[transition-state theory on HSE06-D3(BJ)//r²SCAN+rVV10] hydroxylated MgO(111), with 13.1 bridging OH per nm², reaction O-H* + InMe3 → O-InMe2* + CH4 (first ligand exchange), in-plane supercell area of 0.91 nm² (remark: r2SCAN+rVV10 missed its lab check on barriers): log10 of the rate constant of crossing the barrier in s⁻¹ (from the adsorbed state, 100 °C) = 2.4, log10 of the rate constant of crossing the barrier in s⁻¹ (from the adsorbed state, 200 °C) = 4.6, log10 of the rate constant of crossing the barrier in s⁻¹ (from the adsorbed state, 300 °C) = 6.0, log10 of the rate constant of crossing the barrier in s⁻¹ (from the adsorbed state, 400 °C) = 7.0
[RPBE//r²SCAN+rVV10] H/Si(111) at a coverage of one H on every top-layer Si atom, etch step (*Si)3Si• + BCl3(g) → (*Si)3SiCl + BCl2(g) (the dangling bond taking Cl from BCl3), simulation cell of 1.15 nm² (remark: not checked against measurements): reaction energy (from the separated reactants to the separated products) = 0.93 eV, reaction energy (from the separated reactants to the adsorbed products, before desorption) = 1.05 eV, desorption energy of the gaseous product = -0.11 eV
[DFT (r2SCAN)] rutile SnO2 (P42/mnm), Hg at the Sn position, charge -2, atom: O with 2 Sn at 1.97 to 1.98 Å and 1 Hg at 2.29 Å, 2.3 Å from the defect: Bader charge of O (ground state) = -1.26 e, change in the Bader charge of O (from the perfect crystal) = 0.03 e
[transition-state theory on optB88-vdW//r²SCAN+rVV10] bare W(110), reaction Mo(NtBu)2(NMe2)2 → Mo(NtBu)(NMe2)2* + NtBu* (Mo(NtBu)2(NMe2)2 = bis(tert-butylimido)bis(dimethylamido)molybdenum) at a full inhibitor layer of butylphosphonic acid (bound by BuPO3H2 → PC4H10O3* + ½ H2; 5.4 per nm²), 1.48 nm² cell, gas at 10 Pa (remark: not checked against measurements; a structure isn't fully relaxed; a surface atom is drawn up, over an unknown barrier; from a constrained structure, not a true saddle; its electronic state is in doubt; the inhibitors move aside, over an unknown barrier; the top may be a constrained point on the way into the layer; with estimated vibrations): log10 of the rate constant of the reaction from the adsorbed state in s⁻¹ (250 °C) = -94.4
[RPBE] WC (P-6m2), WC-type phase, stretched in the [2-1-10] direction under uniaxial stress conditions: true tensile stress (at 1% tensile strain) = 5.70 GPa, true tensile stress (at 2.5% tensile strain) = 13.6 GPa, true tensile stress (at 5% tensile strain) = 25.0 GPa, true tensile stress (at 7.5% tensile strain) = 34.6 GPa, true tensile stress (at 10% tensile strain) = 42.8 GPa, true tensile stress (at 12.5% tensile strain) = 49.1 GPa
[LDA + Kubo-Greenwood on PBEsol geometries] HfN (Fm-3m), randomly placed Hf vacancies, 5.8 defects per 100 lattice sites, i.e. 12% of the Hf sublattice, static lattice, directionally averaged (remark: not checked against measurements): residual resistivity = 53.4 μΩ cm, residual resistivity per defect concentration = 9.3 μΩ cm per % of sites
[HSE06 (partly with r²SCAN force constants) + T-matrix and Boltzmann transport] zinc-blende AlSb, In at the Al position, N_defect = 1E+20 cm-3, zero defect charge (remark: the same calculation in r2SCAN missed its lab check): lattice thermal conductivity at 300 K (free paths limited by boundaries to 20 nm) = 5.33 W/(m K), lattice thermal conductivity at 300 K (free paths limited by boundaries to 100 nm) = 12.0 W/(m K), lattice thermal conductivity at 300 K (free paths limited by boundaries to 1000 nm) = 22.8 W/(m K)
[HSE06 on r²SCAN geometries] InGaZnO4 with an amorphous structure, O atom (bonded to 1 In, 2 Ga and 1 Zn; 3.29 Å from the defect) at an O vacancy holding one H (charge -1; as H on metal; the missing O was bonded to 2 In and 1 Ga; nearest metals Ga at 2.1 Å, Ga at 2.3 Å, In at 2.6 Å, In at 2.8 Å and In at 3.5 Å) (remark: such values missed their lab check; a learned potential made the glass; it may ionize in a larger cell; metals trap two of the electrons, and in HSE06 such forms are almost never as stable as charge +1; the sign means little, as η is near 1): quadrupole coupling C_Q of ¹⁷O = 4.07 MHz
[transition-state theory on rev-vdW-DF2//r²SCAN+rVV10] methylated amorphous SiO2 with 2.8 × 10¹⁴ Si-CH3/cm² and 1.4 × 10¹⁴ OH/cm² (SiOCH model), reaction O-H* + Ta(NtBu)(NMe2)3 → O-Ta(NHtBu)(NMe2)3* (Ta(NtBu)(NMe2)3 = (tert-butylimido)tris(dimethylamido)tantalum), 1.45 nm² supercell, gas pressure 10 Pa (remark: this method missed its lab check on sticking probabilities; one patch of a glass that a learned potential made; the slab may have a lower form; with estimated vibrations): log10 of the rate constant of the reaction from the adsorbed state in s⁻¹ (250 °C) = 11.4
[rev-vdW-DF2] solid Zn(C7H9N)2(C2H3OS)2 (C7H9N has SMILES Cc1cncc(C)c1, C2H3OS has SMILES CC(=O)[S-]), molecular crystal, space group P-1, Z = 2 in the primitive cell: mean Zn-S bond length = 2.321 Å, mean Zn-N bond length = 2.064 Å, shortest intermolecular O-H contact = 2.21 Å, shortest intermolecular S-H contact = 2.78 Å, shortest intermolecular H-H contact = 2.12 Å, shortest intermolecular Zn-C contact = 4.37 Å
[DFT (r2SCAN)] non-crystalline In-Zn oxide of metal composition In:Zn = 1:1, O atom (bonded to 2 In and 2 Zn; 2.93 Å from the defect) at interstitial H (charge +1; as a hydroxyl; nearest metals Zn at 2.2 Å, Zn at 2.4 Å, Zn at 2.5 Å, In at 2.6 Å and In at 2.7 Å) (remark: such values missed their lab check; a learned potential made the glass; includes a lasting rearrangement of the glass): quadrupole coupling C_Q of ¹⁷O = 2.91 MHz, field-gradient asymmetry η = 0.40
[PBEsol on HSE06 geometries] 4H-SiC (P63mc), P at the C position next to N at the C position, 4H polytype, charge +1, spin 1/2, on the hexagonal site of C and the hexagonal site of C, about C1 symmetry, nucleus: C with 4 Si at 1.85 to 1.89 Å, 1.85 Å from the atom with the most spin (remark: sensitive to the k-mesh): isotropic ¹³C hyperfine coupling a = 52.2 MHz, axial ¹³C hyperfine coupling b (A∥ = a + 2b) = 1.76 MHz, net spin on the atom (in its Voronoi cell) = 0.035 electrons
[rev-vdW-DF2] CO-covered Co/Si-terminated CoSi2(110), in-plane cell area 1.21 nm²: work function (5.8 per nm²) = 5.94 eV, mean Bader charge per adsorbate (5.8 per nm²) = -0.30 e, work function (6.6 per nm²) = 6.08 eV, mean Bader charge per adsorbate (6.6 per nm²) = -0.38 e, work function (8.2 per nm²) = 6.30 eV, mean Bader charge per adsorbate (8.2 per nm²) = -0.48 e
[RPBE//r²SCAN+rVV10] initially bare amorphous Al2O3, after adsorbing 9.9 HF per nm², 1.11 nm² cell (remark: a rebuilt layer, which a real surface needn't reach; one patch of a glass that a learned potential made; the slab may be too thin): shift of the vacuum level from the unmodified surface (against the potential deep in the slab) = 0.12 eV
[DFT-PBEsol] Mo self-diffusion along the Σ5 (310)[001] symmetric tilt grain boundary in bcc Mo (remark: the same calculation in r2SCAN missed its lab check): migration barrier of the Mo vacancy (along [001]) = 1.18 eV, migration barrier of the Mo vacancy (along [1-30]) = 1.35 eV, migration barrier of the Mo self-interstitial (along [001]) = 0.10 eV, migration barrier of the Mo self-interstitial (along [1-30]) = 1.04 eV
[r²SCAN+rVV10] (001)-stacked superlattice of SrO and BaO, both in the sodium chloride structure, alternating 2 and 2 cation layers, stress-free, space group P4/nmm (remark: not checked against measurements): computed band gap = 2.5 eV
[DFT (r2SCAN)] silver at the Σ13 (510)[001] symmetric tilt boundary of face-centered cubic Cu, 0.98 nm² per solute atom (remark: only its sign was checked against measurements): Rice-Wang change in the work of separation per solute atom (negative if embrittling) (solute left where the cleavage finds it) = 0.17 eV, change in the work of separation per area (solute left where the cleavage finds it) = 0.03 J/m²
[transition-state theory on ωB97M-V//r²SCAN+rVV10] non-crystalline Si3N4 with 4.3 surface NH2 and 4.3 surface NH per square nanometer, reaction Mo(cht)(CO)3 → Mo(cht)(CO)2* + CO (Mo(cht)(CO)3 = tricarbonyl(cycloheptatriene)molybdenum) at a full inhibitor layer of acetylacetone (enol) (bound by Hacac + NH2* → C5H7O2* + NH3; 3.4 per nm²), 1.16 nm² supercell, gas pressure 10 Pa (remark: not checked against measurements; from a constrained structure, not a true saddle; its edge-sharing tetrahedra may be unusually reactive; one patch of a glass that a learned potential made; the slab has a lower form; with estimated vibrations): log10 of the rate constant of the reaction from the adsorbed state in s⁻¹ (250 °C) = -47.2
[ωB97X-D3(BJ)] reactant complex of the gas-phase protolysis MoO2Br2 + CH3CH(CH3)OH → MoO2(CH3CH(CH3)O)Br + HBr, singlet spin state: entropy at 298 K and 1 bar relative to the separated reactants = -171.3 J/(mol K), total Hirshfeld charge on the first reactant's atoms = -0.16 e
[optB88-vdW//rev-vdW-DF2] RuCl on Ru(0001) with 11.8 preadsorbed O atoms per nm², in-plane cell area 1.02 nm² (remark: the same calculation in rev-vdW-DF2 missed its lab check on clean surfaces): formation energy (against Ru(s), HCl(g) and H2(g)) = 0.68 eV, change in adsorption energy from the clean surface (positive if weaker) = 1.08 eV
[HSE06 on r²SCAN+rVV10 geometries] polar orthorhombic (Pca21) ZrO2 with Lu on 6.25% of the cation sites and compensating vacancies on 1.56% of the O sites, stress-free, one quasi-random Zr30Lu2O63 cell, uniform polarization reversal with oxygen crossing the cation planes, through Pbcm (remark: not checked against measurements): switching barrier = 168.3 meV per formula unit
[DFT (r2SCAN)] C40 VSi2 (remark: not checked against measurements): share of the projected density of states at the Fermi level (V p orbitals) = 1 %, share of the projected density of states at the Fermi level (V d orbitals) = 82 %, share of the projected density of states at the Fermi level (Si s orbitals) = 1 %, share of the projected density of states at the Fermi level (Si p orbitals) = 13 %, share of the projected density of states at the Fermi level (Si d orbitals) = 3 %
[optB88-vdW//r²SCAN+rVV10] hydroxylated m-ZrO2(-111) with 4.5 × 10¹⁴ bridging OH/cm², reaction O-H* + Ru(EtCp)2 → O-Ru(EtCp)* + EtCpH (Ru(EtCp)2 = bis(ethylcyclopentadienyl)ruthenium) at a full inhibitor layer of ethanol (bound by EtOH + OH* → C2H5O* + H2O; 4.5 per nm²), less one molecule per cell,, A = 1.33 nm² per cell (remark: not checked against measurements): transition-state energy (relative to the separated reactants) = 1.18 eV, activation barrier (from the adsorbed state) = 2.23 eV, shift of the transition-state energy by the inhibitor (inhibited less uninhibited surface, each at its best site) = 0.65 eV, reaction energy (from the separated reactants to the adsorbed products) = 0.57 eV, reaction energy (from the separated reactants to the separated products) = 1.82 eV
[DFT (LDA)] 4-layer WS2 with AbA CaC AbA BcB stacking, atomic planes listed from the bottom, A/B/C for anions and a/b/c for cations (remark: not checked against measurements): mean electrostatic potential at layer 2's atoms minus layer 1's (from the bottom) = 90.5 mV, mean electrostatic potential at layer 3's atoms minus layer 2's (from the bottom) = -78.3 mV, mean electrostatic potential at layer 4's atoms minus layer 3's (from the bottom) = -91.0 mV